Calculated properties

Crystal	Space group	Functional	Result
Pd6Zn5In	Cmmm	r2SCAN	free-carrier plasma frequency 6.83 eV; rms Fermi velocity ⟨v_F²⟩^(1/2) 10.7 ×10⁵ m/s; ρ<sub>0</sub> × λ 12.0 ×10⁻¹⁶ Ω m²; minimum unscreened plasma frequency 5.96 eV; maximum Drude plasma frequency 8.26 eV; resistivity scaling figure of merit ρλ for the best axis 8.66 ×10⁻¹⁶ Ω m²
calcium silver nitride Ca<sub>6</sub>Ag<sub>16</sub>N	Im-3m	r2SCAN	free-carrier plasma frequency 3.16 eV; rms Fermi velocity ⟨v_F²⟩^(1/2) 5.12 ×10⁵ m/s; ρ<sub>0</sub> × λ 27.6 ×10⁻¹⁶ Ω m²
rhodium iridium germanide RhIrGe<sub>4</sub>	C2/c	r2SCAN	free-carrier plasma frequency 5.56 eV; rms Fermi velocity ⟨v_F²⟩^(1/2) 7.22 ×10⁵ m/s; ρ<sub>0</sub> × λ 12.3 ×10⁻¹⁶ Ω m²; minimum unscreened plasma frequency 5.51 eV; maximum Drude plasma frequency 5.66 eV; resistivity scaling figure of merit ρλ for the best axis 12.0 ×10⁻¹⁶ Ω m²
Sc<sub>3</sub>In<sub>2</sub> intermetallic	R-3m	r2SCAN	free-carrier plasma frequency 3.27 eV; rms Fermi velocity ⟨v_F²⟩^(1/2) 3.28 ×10⁵ m/s; ρ<sub>0</sub> × λ 16.3 ×10⁻¹⁶ Ω m²; minimum unscreened plasma frequency 2.99 eV; maximum Drude plasma frequency 3.77 eV; resistivity scaling figure of merit ρλ for the best axis 13.3 ×10⁻¹⁶ Ω m²